Calculated properties

SCAN gives tetragonal Ruddlesden-Popper Sr3Hf2O7 (space group #139) a calculated Eg^dir of 4.416 eV.
GGA-PBE gives intermetallic Fe13Co3 (space group #123) (+3% biaxial strain in the (001) plane) a cell length a of 5.874 Å, a lattice parameter c of 5.529 Å, a D_calc of 7.859 g/cm³, an avg. NN distance rNN of 2.491 Å, a shortest Fe nearest-neighbour distance of 2.487 Å and a distance from iron to the furthest atom in its first coordination sphere of 2.503 Å.
GGA-PBE predicts that the sodium lithium cobalt oxide Na2LiCo3O6 (space group #12) (+1.5% biaxial strain in the (001) plane) has a volume per atom of 9 Å^3/atom.
GGA-PBE gives intermetallic Mo3Ag (space group #223) (remark: without LO-TO splitting) a highest optical phonon frequency at Γ of 222 cm-1.
PW91 predicts that the barium lanthanum niobium oxide Ba2LaNbO6 (space group #12) (-3.6% biaxial strain in the (001) plane, other dimensions held) has a calculated VBM–CBM gap of 3.1 eV.
r2SCAN+rVV10 predicts that AgInAsCl (space group #156) (+1% biaxial strain in the (0001) plane) has an E(ε) − E(0) of 1.293 meV atom⁻¹ and an average in-plane stress (tensile positive) of 0.804 GPa.
GGA-PBE predicts that intermetallic RuIrCu6Al8 (space group #65) (+1% uniaxial strain along [100]) has a density of states within about 0.4 eV of the Fermi energy of 0.304 states/eV per atom, an E(ε) − E(0) of 0.441 meV atom⁻¹ and a σ_uniaxial (tensile > 0) of 0.834 GPa.
GGA-PBEsol gives alpha-quartz SiO2 (+1% biaxial strain in the (0001) plane, other dimensions held) a CBM effective mass of 0.50 mₑ. Measurements on SiO2 (amorphous) find an electron mass of 0.5 m_e (film, tunnelling effective mass, thermally grown thin oxide, Fowler-Nordheim tunnelling).
GFN1-xTB (tight binding) gives Mo4S4Se3Te (space group Pm) (remark: doubtful: it relaxed to a cell whose proportions differ from the given one's by over 8%) a frequency of the lowest Γ-point optical mode (negative values denote imaginary frequencies) of 24.65 cm-1.
PET-OMAD-S (machine-learned potential) gives α-GeTe (space group #160) (+2.25% biaxial strain in the (0001) plane) a frequency of the lowest Γ-point optical mode (negative values denote imaginary frequencies) of 28.15 cm-1.
PBEsol+D3 predicts that In3GaSe3S (space group #156) (at 2 GPa) has a harmonic mean of the directional hole effective masses of 0.131 mₑ.
GGA-PBEsol gives Cr3Ta3C4 (space group P-3m1) (at 5 GPa) a net magnetization of 0.2 μ_B/atom.
PET-OMAD-S (machine-learned potential) gives Si4C (space group #8) (+1% biaxial strain in the (0001) plane) a volume per atom of 16 Å^3/atom.
WC predicts that FeSi-type RuSi has a volume per atom of 13 Å^3/atom.
TPSS predicts that Zn4S2SeTe (space group #25) (-3% biaxial strain in the (010) plane) (remark: doubtful) has a harmonic mean of the directional hole effective masses of 0.308 mₑ.
r2SCAN+D3(BJ) predicts that intermetallic LiGd2ZnIn2 (space group #187) has a net magnetization of 2.6 μ_B/atom.